DFT results

revPBE+D3 predicts that Ca4GdO10B3 [Cm] has a bulk modulus of 100 GPa.